Simulation summary

formula  symmetry  system  functional  remark  surface energy [J/m2]
(101)-oriented plutonium ditelluride surface  P4/nmm  7.8 Å thick film  PET-OMat-S (machine-learned potential)  -  0.47
(100)-oriented MgYAl4 surface  Immm  11.2 Å thick film  MS-B86bl  doubtful: it includes the strain energy of another functional's geometry  1.08
(010)-oriented In2GaP2Sb surface  Cm  4.2 Å thick film  DFT-r2SCAN  -  0.47
(110)-oriented ordered Zr0.5Ti0.5Pd surface  P4/mmm  13.0 Å thick film  SevenNet-l3i5 (machine-learned potential)  -  1.09
BaRhGe3  I4mm  (100) surface, 4.5 Å film  MACE-MPA-0 (machine-learned potential)  -  0.64
(110)-oriented MgMnAu2 surface  P4/mmm  11.3 Å thick film  DFT (LDA)  doubtful: it includes the strain energy of another functional's geometry  1.26
(11-20)-oriented Zr10Ga6N surface  P-31m  8.1 Å thick film  BEEF-vdW  doubtful: it includes the strain energy of another functional's geometry  1.86
(11-20)-oriented Ti4AuGaC2 surface  P-6m2  4.6 Å thick film  MACE-MPA-0 (machine-learned potential)  -  2.08